DFT results

Calculations on a (010) slab of magnesium vanadium selenide (MgV2Se4) (space group C2/m) (5.1 Å film) with DFT-PBEsol yield a surface energy of 0.6 J m⁻².
With r2SCAN+SOC, we obtain for rock-salt TiC (space group Fm-3m) a density of states within about 0.4 eV of the Fermi energy of 0.139 states/eV per atom.
Calculations on TiMoSiGe (space group Pmm2) with r2SCAN+SOC yield a density of states within about 0.4 eV of the Fermi energy of 0.568 states/eV per atom.
Calculations on neutral antisite antimony on the arsenic sublattice in ordered AlAs0.25Sb0.75 (space group P3m1) (72-atom cell) with DFT-HSE06 yield a calculated largest spacing between adjacent energy levels near the Fermi level of 1.080 eV and a calculated energy gap between occupied and unoccupied states of 1.080 eV.
Calculations on the (10-10) surface of Sc3Rh4Cu (space group R-3m) (5.1 Å film) with rev-vdW-DF2 yield a work function φ of 4.0 eV.
With r2SCAN+rVV10, we obtain for a neutral silicon interstitial in calcium platinum silicide (CaPt4Si2) (space group P4_2/mnm) (28-atom cell, from the pure elements) (remark: doubtful: it includes the strain energy of another functional's geometry) an E_f of 1.8 eV.
Calculations on scandium tantalum niobium carbide (Sc3Ta2NbC6) (space group C2/m) with r2SCAN+SOC (remark: doubtful: it includes the strain energy of another functional's geometry) yield a formation energy per atom of -0.9 eV/atom.
With DFT-r2SCAN, we obtain for a (11-20)-oriented film of platinum zinc germanide (Pt2ZnGe2) (about 9 Å thick (on the ordered crystal's own axes), with Pd for the outermost Pt) a calculated VBM–CBM gap of 0.0 eV.
Calculations on a neutral phosphorus monovacancy (next to 2 Al and 2 In) in indium gallium aluminum phosphide (In2GaAl3P6) (space group C2) (36-atom cell, from the pure elements) with DFT-r2SCAN yield an E_f of 3.3 eV.
With BEEF-vdW, we obtain for a neutral tantalum monovacancy (next to 4 Ru and 10 Ta) in intermetallic Ta2Ru (space group Cmcm) (36-atom cell) a density of states within about 0.4 eV of the Fermi energy of 0.799 states/eV per atom.
Calculations on P substituting for C (site 1 of 3) in Zr8C5N3 (space group R-3m) (20% P) with r2SCAN+SOC yield a density of states within about 0.4 eV of the Fermi energy of 0.258 states/eV per atom.
Calculations on MgHf4InN2 (space group P-6m2) with PET-OMat-S (machine-learned potential) yield a volume per atom of 17 Å3/atom.
Calculations on a (001) slab of lanthanum tantalum oxide (LaTaO4) (space group I4_1/a) (11.5 Å film) with HSEsol (remark: doubtful: it includes the strain energy of another functional's geometry) yield a surface energy of 0.8 J m⁻².
Calculations on intermetallic Ti6CoNi2Pd3 (space group Cmmm) with r2SCAN+rVV10 yield a volume per atom of 14 Å3/atom.
With AM05, we obtain for cubic RbCdF3 (space group Pm-3m) a calculated VBM–CBM gap of 3.0 eV.
Calculations on a neutral Pt vacancy (5-fold site) in Ca2Pt3PdSi4 (space group C222) (30-atom cell) with DFT-HSE06 yield a density of states within about 0.4 eV of the Fermi energy of 0.346 states/eV per atom.